Computed values

| Crystal | Space group | Theory | Net moment [μB/atom] |
|---|---|---|---|
| B8 F1 N1 Sc6 | P21/m | r2SCAN meta-GGA | 0.00 |